Simulation summary

| Crystal | Space group | Functional | Compression modulus [GPa] |
|---|---|---|---|
| YNiAl4 | Cmcm | r2SCAN meta-GGA | 100 |
| Cs<sub>2</sub>La<sub>6</sub>Te<sub>9</sub> | P6<sub>3</sub>/mcm | r2SCAN+rVV10 | 27 |
| Li<sub>3</sub>Ag<sub>5</sub>Cd<sub>8</sub>In<sub>8</sub>S<sub>24</sub> | P2 | r2SCAN meta-GGA | 52 |
| CuMg<sub>3</sub>AlTe<sub>5</sub> | P2<sub>1</sub> | r2SCAN+rVV10 | 45 |
| CuMg2InSe4 | Cm | r2SCAN+rVV10 | 55 |
| Y<sub>3</sub>Ni<sub>2</sub>RhSb<sub>3</sub> | I-4m2 | r2SCAN meta-GGA | 100 |
| Ge<sub>2</sub>O<sub>3</sub> | R-3 | r2SCAN meta-GGA | 41 |
| NiPd<sub>2</sub>Te<sub>2</sub> | C2 | r2SCAN meta-GGA | 89 |
| Rb<sub>3</sub>Sr<sub>2</sub>TaO<sub>6</sub> | C2/m | r2SCAN+rVV10 | 77 |
| Ni<sub>5</sub>Pt<sub>6</sub> | P1 | r2SCAN meta-GGA | 219 |
| W<sub>7</sub>HgTeSe | P4/nmm | r2SCAN+rVV10 | 87 |
| Ba2Sr4Al3Sb3O18 | P-3m1 | r2SCAN meta-GGA | 152 |
| CaGd<sub>5</sub>Y<sub>2</sub>N<sub>8</sub> | I4/mmm | r2SCAN meta-GGA | 153 |
| BaSc<sub>8</sub>As<sub>4</sub>Se<sub>6</sub> | P2/m | r2SCAN meta-GGA | 65 |
| Y<sub>2</sub>Mo<sub>3</sub>O<sub>12</sub> | R-3c | r2SCAN meta-GGA | 46 |
| La<sub>4</sub>Ir<sub>2</sub>Te | R-3m | r2SCAN+rVV10 | 44 |
| CaRe<sub>2</sub>O<sub>8</sub> | P-3m1 | r2SCAN+rVV10 | 29 |
| LiGaAlSbO<sub>6</sub> | Pna2<sub>1</sub> | r2SCAN meta-GGA | 138 |
| C<sub>8</sub>P<sub>4</sub>N<sub>12</sub>S<sub>8</sub> | P-1 | r2SCAN+rVV10 | 10 |
| AlZr<sub>3</sub>Si<sub>2</sub>Se<sub>3</sub> | Pmmn | r2SCAN meta-GGA | 111 |
| MnAl | C2/m | r2SCAN meta-GGA | 96 |
| CuNbF<sub>8</sub> | P-1 | r2SCAN+rVV10 | 25 |
| monoclinic SrC<sub>2</sub> | - | r2SCAN+rVV10 | 50 |
| Na3Zr12C8O8 | R-3m | DFT (PBEsol) | 133 |